Task: estimate the r2SCAN+rVV10 result for the band of the symmetric N-C stretch of CH3 bonded to N (4 modes per cell) at the reacting site after the step Ti(NMe2)4 → Ti(NMe2)3* + NMe2* on pristine Ru(0001) (1.0 nm² surface cell) (remark: such values missed their lab check in r2SCAN+rVV10; the product may have lower forms).
Answer: position of the band's lowest-lying mode in the harmonic approximation 919 1/cm and harmonic wavenumber of the highest mode in the band 950 1/cm

Task: estimate the r²SCAN result for an O atom (bonded to 3 In and 1 Zn; 3.31 Å from the defect) at an O vacancy (charge +2; the missing O was bonded to 4 In; nearest metals In at 2.3 Å, In at 2.7 Å, In at 2.7 Å, In at 2.9 Å and In at 3.5 Å) in a-InZnO (In:Zn = 5:1) (remark: such values missed their lab check; a learned potential made the glass; includes a lasting rearrangement of the glass).
Answer: nuclear quadrupole coupling constant C_Q of ¹⁷O 3.35 MHz and asymmetry parameter η of the electric field gradient tensor 0.05

Task: estimate the RPBE//r2SCAN+rVV10 result for the etch step (*Ge)2(*GeH)Ge• + Cl2(g) → (*Ge)2(*GeH)GeCl + Cl(g) (the dangling bond taking Cl from Cl2) on H-terminated Ge(100)-(2×1) (one H per dimer atom) (cell area 1.28 nm²) (remark: not checked against measurements; other bonds change too).
Answer: desorption energy E_des of the volatile product 1.37 eV

Task: estimate the r²SCAN result for an In-for-Cd substitution (InCd) in CdTe (cadmium(II) telluride) (charge state +1) (remark: such values missed their lab check, which had only other elements).
Answer: Te 3d binding-energy shift from the defect-free crystal in the initial-state approximation (average of 4 atoms 2.8 Å from the defect center) 0.58 eV and Cd 3d binding-energy shift from the defect-free crystal in the initial-state approximation (average of 11 atoms 4.7 Å from the defect center) 0.30 eV

Q: What does HSE06-D3(BJ)//r2SCAN+rVV10 give for the etch step (*O)3SiF + HF(g) + H2O(g) → (*O)2SiF2 + *OH + H2O(g) (HF breaking the Si-O back bond, with H2O as the proton's relay) on a-SiO2 with a surface fluorine concentration of 4.1 at./nm² (Si site, starting coordination 1 F (1.56 Å) + 3 O (1.61, 1.62, 1.64 Å), rupture of the 1.64 Å bond, lateral cell area 1.45 nm²) (remark: one edge is a state of the slab's back; one patch of a glass that a learned potential made; one site of one small amorphous model; the surface is metastable, as it has a lower form)?
A: The calculated electronic gap of the starting thin slab model, counting surface states is 7.63 eV, the energy of the highest occupied state of the initial slab, referenced to vacuum is -9.82 eV, the vacuum-referenced lowest unoccupied eigenvalue of the slab prior to the step is -2.19 eV, the calculated band gap of the thin slab at the transition state, including surface states is 7.09 eV, the calculated E_g (thin slab with surface states, after the step, any gaseous product desorbed) is 7.66 eV and the E_HOMO of the reacted slab (E_vac = 0, any gas product removed) is -9.87 eV.

Q: What does PBEsol on HSE06 geometries give for a Mg vacancy defect paired with a Ga-for-Mg substitution (VMg–GaMg) in MgO (magnesium monoxide) (charge +1, spin 1, about C2v symmetry, nucleus: Mg with 6 O at 2.06 to 2.14 Å, 2.14 Å from the atom with the most spin, mean of 4 alike)?
A: The C_Q(²⁵Mg) is 0.44 MHz and the atomic spin population (Voronoi partitioning) is -0.003 electrons.

Q: What does r2SCAN-D4//ωB97X-D3(BJ) give for the gas-phase ion-pair formation e⁻ + PtCpMe3 → PtCpMe2⁺ + CH3⁻ + e⁻ (remark: not checked against measurements)?
A: The thermochemical threshold E_th(0 K) is 9.08 eV.

Task: estimate the HSE06 result for the H interstitial (H_i) in 2H-tungsten(IV) selenide (spin-polarized, total moment 0 μB at charge state +1 and 1 μB at charge state 0) (remark: from an extrapolated curve; such values missed their lab check).
Answer: relaxation energy in charge state 0, from the equilibrium geometry of charge state +1 0.20 eV and HR factor, q = 0, starting at the q = +1 geometry 16